Simulation summary

Calculations on the first intermediate in the aqueous cleavage of the Si-N bond of Si(NH2)3-NHSi(OH)3 (a cluster model of silicon nitride) by water (3 further explicit waters, in pure water, associative path; at this point: adduct) with B3LYP-D4/C-PCM yield an internuclear distance of the scissile Si–N bond to the leaving group of 1.754 angstrom, an interatomic distance between Si and O in the new bond of 1.758 angstrom and an angle of the new bond relative to the bond to the leaving group of 93 degrees.
With B3LYP-D4/C-PCM, we obtain for IM2 along the aqueous-phase pathway for Si–N bond breaking by the H2F3⁻ anion in the Si(NH2)3-NHSiH3 cluster model of silicon nitride (3 further explicit waters, etchant at 1 mol/L, associative path; at this point: adduct) an internuclear distance of the scissile Si–N bond to the leaving group of 1.860 angstrom, an interatomic distance between Si and F in the new bond of 1.717 angstrom and an angle of the new bond relative to the bond to the leaving group of 89 degrees.
Calculations on the second transition state for cleavage of the Si-N bond in the silicon nitride cluster model Si(NH2)(OH)2-NH2 by aqueous OH⁻ (3 further explicit waters, etchant at 1 mol/L, associative path; at this point: H transfer) with B3LYP-D4/C-PCM yield an internuclear distance of the scissile Si–N bond to the leaving group of 1.756 angstrom and an imaginary frequency magnitude of 827 cm⁻¹.
Calculations on the second transition state for H3PO4-assisted hydrolysis of the Si–N bond in the SiCN cluster model Si(OH)3-N(CH3)2 in aqueous solution (3 further explicit waters, etchant at 1 mol/L, associative path; at this point: H transfer) with B3LYP-D4/C-PCM yield an internuclear distance of the scissile Si–N bond to the leaving group of 2.040 angstrom and an imaginary frequency magnitude of 604 cm⁻¹.